With PBEsol+SOC + Landauer transport, we obtain for the Si impurity in a Σ7 [-111](321) symmetric tilt boundary of BCC W (substituting for W, 1.06 solute atoms per nm²) (remark: the same calculation in r2SCAN missed its lab check on pure metals' clean boundaries; may not be converged) a Δγ_GB (specific resistance change from the clean GB) of 0.16 fΩ m², a RA product of 1.45 fΩ m², a mean electron reflectivity of 52.9 % and an area-normalized Landauer conductance of 0.3659 ×10¹⁵ S/m². Calculations on Ti at the Σ17 (410)[001] symmetric tilt grain boundary in fcc Cu (substituting for Cu, 3.79 solute atoms per nm²) with LAK + Landauer transport (remark: the same calculation in r2SCAN missed its lab check on pure metals' clean boundaries; may not be converged) yield a Δγ_GB (specific resistance change from the clean GB) of 0.286 fΩ m², a RA product of 0.419 fΩ m², a mean electron reflectivity of 32.2 % and an area-normalized Landauer conductance of 0.7678 ×10¹⁵ S/m².